Computed values

Calculations on the clean Mo(110) surface after uptake of 3.6 H atoms/nm² (in-plane supercell area: 0.84 nm2) with r2SCAN+rVV10 (remark: from a provisional projection) yield an arithmetic mean of the H-Mo ICOHP over added H atoms bonded to 3 Mo of -1.59 eV and an average H–Mo ICOBI of added H atoms coordinated to 3 Mo of 0.23.